HISS predicts that Ni$_{2}$BiSbO$_{8}$ (Imm2) (remark: doubtful: it includes the strain energy of another functional's geometry) has an energy of mixing ΔE$_{mix}$ (reference states: NiBiO$_{4}$ and NiSbO$_{4}$, both in space group I41md) of 4.875 meV per atom.